Computed values

1. CoNaS2 in I-42d: DFT-r2SCAN maximum atomic magnetic moment μ_max 1.61 Bohr magnetons, spontaneous magnetization 0.00 T, magnitude of the spin polarisation of the Fermi-level density of states 0.0 %, ferromagnetic stabilization energy relative to the lowest competing magnetic order -151 meV per magnetic atom
2. Fe2Li11N7 in P1: DFT-r2SCAN maximum atomic magnetic moment μ_max 1.55 Bohr magnetons, spontaneous magnetization 0.00 T, ferromagnetic stabilization energy relative to the lowest competing magnetic order -16 meV per magnetic atom
3. Ni4As3Se5 in R3: DFT-r2SCAN maximum atomic magnetic moment μ_max 0.64 Bohr magnetons, spontaneous magnetization 0.04 T, magnitude of the spin polarisation of the Fermi-level density of states 8 %, ferromagnetic stabilization energy relative to the lowest competing magnetic order -19 meV per magnetic atom
4. AgCuF6 in R-3: HSE06+D3 maximum atomic magnetic moment μ_max 1.25 Bohr magnetons, spontaneous magnetization 0.00 T
5. Mn2NNi2 in P4/mmm: DFT-r2SCAN maximum atomic magnetic moment μ_max 3.06 Bohr magnetons, spontaneous magnetization 0.00 T, magnitude of the spin polarisation of the Fermi-level density of states 0.0 %, ferromagnetic stabilization energy relative to the lowest competing magnetic order -9.4 meV per magnetic atom
6. MnNbCl6 in P2/m: r2SCAN+U+rVV10 maximum atomic magnetic moment μ_max 4.38 Bohr magnetons, spontaneous magnetization 0.00 T, ferromagnetic stabilization energy relative to the lowest competing magnetic order -17 meV per magnetic atom
7. Ba4Mn2Nb2O11 in I4/mmm: DFT-PBEsol maximum atomic magnetic moment μ_max 3.66 Bohr magnetons, spontaneous magnetization 0.00 T, ferromagnetic stabilization energy relative to the lowest competing magnetic order -43 meV per magnetic atom
8. CeNiPd4As3 in Cmcm: DFT-r2SCAN maximum atomic magnetic moment μ_max 1.15 Bohr magnetons, spontaneous magnetization 0.00 T, magnitude of the spin polarisation of the Fermi-level density of states 0.0 %, ferromagnetic stabilization energy relative to the lowest competing magnetic order 0.0 meV per magnetic atom
9. BaFe2NaO6 in Fm-3m: DFT-r2SCAN maximum atomic magnetic moment μ_max 2.99 Bohr magnetons, spontaneous magnetization 0.81 T, magnitude of the spin polarisation of the Fermi-level density of states 47 %, ferromagnetic stabilization energy relative to the lowest competing magnetic order 84 meV per magnetic atom
10. F3Fe2Ga in C2: r2SCAN+U maximum atomic magnetic moment μ_max 2.83 Bohr magnetons, spontaneous magnetization 0.00 T, ferromagnetic stabilization energy relative to the lowest competing magnetic order -16 meV per magnetic atom
11. CaEu3Sb3Te in Pm-3m: DFT-r2SCAN maximum atomic magnetic moment μ_max 6.72 Bohr magnetons, spontaneous magnetization 0.00 T, magnitude of the spin polarisation of the Fermi-level density of states 0.0 %, ferromagnetic stabilization energy relative to the lowest competing magnetic order -14 meV per magnetic atom
12. perovskite MoNaO3: DFT-r2SCAN (remark: the magnetic order is undecided) maximum atomic magnetic moment μ_max 0.09 Bohr magnetons, spontaneous magnetization 0.03 T, magnitude of the spin polarisation of the Fermi-level density of states 5 %, ferromagnetic stabilization energy relative to the lowest competing magnetic order 1 meV per magnetic atom